bare Ru(0001), (cyclopentadienyl)tris(dimethylamido)hafnium adsorbed on a full inhibitor layer of butyltrihydroxysilane (bound by Si(nBu)(OH)3 → SiC4H11O3* + ½ H2; 5.1 per nm²), less one molecule per cell,, 1.57 nm² cell / r²SCAN+rVV10 (remark: the reference layer relaxed to a lower form) / d_min(H_molecule–H_inhibitor): 2.12 angstrom / Hf height of the precursor above the pristine layer's top heavy atom: 2.5 angstrom / q_Bader of the adsorbed molecule: 0.01 e
bare Cu(111), tricarbonyl(1,3-cyclohexadiene)ruthenium adsorbed on a full inhibitor layer of butanethiol (bound by BuSH → C4H9S* + ½ H2; 6.1 per nm²), less one molecule per cell,, 1.48 nm² cell / r²SCAN+rVV10 / d_min(H_molecule–H_inhibitor): 2.29 angstrom / Ru height of the precursor above the pristine layer's top heavy atom: 1.7 angstrom / q_Bader of the adsorbed molecule: -0.01 e